Computed values

crystal, system, theory, remark, ¹⁷O quadrupole coupling C_Q (eQV_zz/h) [MHz]
low-density amorphous InGaZnO4 (4.75 g/cm³), "O atom (bonded to 2 In and 1 Zn; 3.04 Å from the defect) at an O vacancy holding two H (charge 0; as two H on metals; the missing O was bonded to 2 In and 1 Ga; nearest metals Ga at 1.9 Å, In at 2.3 Å, In at 2.3 Å, In at 3.5 Å and Zn at 4.0 Å)", LAK on r2SCAN geometries, such values missed their lab check; a learned potential made the glass, 4.38